First-principles data

MACE-MPA-0+D3(BJ) (machine-learned potential) gives Ta2O5 (tantala) in #59 a ΔE (vs. I4/mmm phase) of -172.9 meV/atom.